compound	symmetry	case	theory	remark	result
cubic Ta	Im-3m, #229	Ir_Ta at the 1/2⟨111⟩ screw dislocation, dislocation with b = 1/2⟨111⟩ lying along ⟨111⟩, defect–image distance 8.5 Å along the line	DFT-PBEsol	-	distance from Ir to its nearest atom (at the core) 2.75 Å; Löwdin charge of Ir (at the core) 0.34 e; distance of its best site from the core's centre 5.8 Å; excess Voronoi volume of its best site in the clean core -0.3 %
extra Ir atom in amorphous phosphosilicate with eight Si per P	-	q = 0, average of the lowest-energy sites of the cells	DFT-r2SCAN	this method missed its lab check; the glass is a bond-switching model	distance from Ir to its nearest atom 1.95 Å
an extra Ir atom in amorphous Zn2SiO4	-	charge +2, mean over cells' lowest sites	DFT-r2SCAN	this method missed its lab check; a learned potential made the glass	distance from Ir to its nearest atom 1.94 Å
cubic Si	Fd-3m, #227	Si-site Ir at a perfect (undissociated) screw dislocation, Burgers vector 1/2⟨110⟩, line along ⟨110⟩, core structure: glide set, reconstructed with a double period, one defect per 15.4 Å of line	DFT-r2SCAN	-	distance from Ir to its nearest atom (at the core, charge -1) 2.26 Å; Löwdin charge of Ir (at the core, charge -1) 0.16 e; distance of its best site from the core's centre (charge -1) 0.8 Å; excess Voronoi volume of its best site in the clean core (charge -1) 4.5 %
Ir interstitial in a-Si2N2O	-	q = -1, average of the lowest-energy sites of the cells	DFT-r2SCAN	this method missed its lab check; a learned potential made the glass; the guest binds to a flaw of the glass in some cells	distance from Ir to its nearest atom 2.04 Å
Ir interstitial in a-La2Si2O7	-	q = -1, average of the lowest-energy sites of the cells	DFT-r2SCAN	this method missed its lab check; a learned potential made the glass	distance from Ir to its nearest atom 2.04 Å
an extra Ir atom in amorphous La2Hf2O7	-	charge +1, mean over cells' lowest sites	DFT-r2SCAN	this method missed its lab check; a learned potential made the glass	distance from Ir to its nearest atom 2.04 Å